DFT results

Be₂Rh₇Th₃ (space group #65) by r²SCAN → net spin moment 0.0 Bohr magnetons per atom
Co₂TmSi₂ (space group #139) by r²SCAN (remark: 4f moments left out) → net spin moment 0.0 Bohr magnetons per atom
Nb₃ScO₉ (space group #15) by PBE0 → net spin moment 0.0 Bohr magnetons per atom
Sb₈Te₃ (space group #166) by r2SCAN+rVV10 → net spin moment 0.0 Bohr magnetons per atom
Al₄Ag₈Na (space group #139) by r2SCAN+rVV10 → net spin moment 0.0 Bohr magnetons per atom
Ti3Pd5 (space group P4/mmm) by r²SCAN → net spin moment 0.0 Bohr magnetons per atom
Ni₆NbSc (space group #25) by r²SCAN → net spin moment 0.0 Bohr magnetons per atom
FeAl15Sb12As4 (space group R3m) by r2SCAN+rVV10 → net spin moment 0.1 Bohr magnetons per atom
In₃AsSe₆ (space group #2) by HSE06+D3 → net spin moment 0.0 Bohr magnetons per atom
TiUNa₂O₆ (space group #146) by r²SCAN → net spin moment 0.0 Bohr magnetons per atom
GaBi₇Sb₈O₃₂ (space group #5) by r²SCAN → net spin moment 0.0 Bohr magnetons per atom
Zn₆GeSi₂Se₁₂ (space group #121) by r²SCAN → net spin moment 0.0 Bohr magnetons per atom
YCaSbSe₄ (space group #10) by r2SCAN+rVV10 → net spin moment 0.0 Bohr magnetons per atom
SnSr₂Se₄ (space group #40) by r2SCAN+rVV10 → net spin moment 0.0 Bohr magnetons per atom
CaCrF4 (space group I4/mcm) by r²SCAN (remark: the magnetic order is undecided) → net spin moment 0.7 Bohr magnetons per atom
Mo₂O₁₃P₃ (space group #14) by r2SCAN+U (remark: the magnetic order is undecided) → net spin moment 0.1 Bohr magnetons per atom
Ca₃Li₄P₄ (space group #71) by HSE06 → net spin moment 0.0 Bohr magnetons per atom
Rh₃Sc₂Li (space group #164) by r²SCAN → net spin moment 0.0 Bohr magnetons per atom
Al₃Cu₇La₂ (space group #10) by r²SCAN → net spin moment 0.0 Bohr magnetons per atom
Zr₄HfN₆ (space group #63) by r²SCAN → net spin moment 0.0 Bohr magnetons per atom
magnesium zirconium trioxide (space group #161) by HSE06 → net spin moment 0.0 Bohr magnetons per atom
In₅PtY (space group #123) by r²SCAN → net spin moment 0.0 Bohr magnetons per atom
MgSi (space group #11) by r²SCAN → net spin moment 0.0 Bohr magnetons per atom
PtFeSr₄O₈ (space group #65) by r²SCAN → net spin moment 0.0 Bohr magnetons per atom
BeHgTe₂ (space group #122) by r2SCAN+rVV10 → net spin moment 0.0 Bohr magnetons per atom
V₃N₂ (space group #167) by r²SCAN → net spin moment 0.0 Bohr magnetons per atom
MnZnMg₆O₈ (space group #123) by HSE06 → net spin moment 0.0 Bohr magnetons per atom
Ti₅La₄Te₃O₂₄ (space group #1) by r²SCAN → net spin moment 0.0 Bohr magnetons per atom
BiPtBa (space group #187) by r2SCAN+rVV10 → net spin moment 0.0 Bohr magnetons per atom
Y2(CN2)3 (space group R-3c) by r²SCAN → net spin moment 0.0 Bohr magnetons per atom
Au₃₁AgS₁₆ (space group #166) by B3LYP → net spin moment 0.0 Bohr magnetons per atom
Sr3N2 (space group Ia-3) by r²SCAN → net spin moment 0.0 Bohr magnetons per atom